First-principles data

r²SCAN+rVV10 gives Rb4OsN3 in P-1 an electron mass 17° off the [1−10] direction of 0.75 mₑ, an electron mass 5° off the [110] direction of 1.1 mₑ and an electron effective mass at 17° from the normal to the ab plane of 1.9 mₑ.
DFT (r2SCAN) predicts that melilite-type Ho2Be2SiO7 has a m_e* in the ab plane of 0.58 mₑ and a m_e* along c of 0.68 mₑ.
r²SCAN+rVV10 gives C13H17FO3S in P21, no. 4 a m_e* along b of 1.8 mₑ and an electron mass parallel to the a-axis of 46 mₑ.
r²SCAN+rVV10 gives CsCuMnSe2 in Cmme a m_e* along b of 0.54 mₑ, an electron mass parallel to the a-axis of 0.57 mₑ and a m_e* along c of 0.63 mₑ.
DFT (r2SCAN) predicts that Pb6CdTeO10 in C2221, no. 20 has a m_e* along c of 0.40 mₑ, an electron mass parallel to the a-axis of 0.42 mₑ and a m_e* along b of 0.42 mₑ.
DFT (r2SCAN) predicts that FeZr2S4 in Cm has an electron effective mass at 10° from the normal to the ab plane of 1.3 mₑ, a m_e* along b of 1.4 mₑ and an effective mass m_n* for electrons 10° away from the a axis of 1.9 mₑ.
r²SCAN+U gives Ba3SrFe2O9 in P-3m1, no. 164 a m_e* in the ab plane of 2.2 mₑ and a m_e* along c of 36 mₑ.
r²SCAN+rVV10 gives RbLiBe2Cl6 in R-3, no. 148 a m_e* in the ab plane of 0.49 mₑ and a m_e* along c of 0.45 mₑ.
r²SCAN+rVV10 predicts that GdHBrCl in P-6m2 has a m_e* in the ab plane of 47 mₑ.
DFT (r2SCAN) predicts that Li2MnRhO6 in C2, no. 5 has a m_e* along b of 5.5 mₑ, an effective mass m_n* for electrons 12° away from the a axis of 8.1 mₑ and an electron effective mass at 12° from the normal to the ab plane of 20 mₑ.
DFT (r2SCAN) gives RbBi(SCN)4 in P21212, no. 18 a m_e* along c of 0.75 mₑ, a m_e* along b of 2.7 mₑ and an electron mass parallel to the a-axis of 4.4 mₑ.
DFT (r2SCAN) predicts that RbNa2BiF6 in R3, no. 146 has a m_e* in the ab plane of 1.3 mₑ and a m_e* along c of 0.62 mₑ.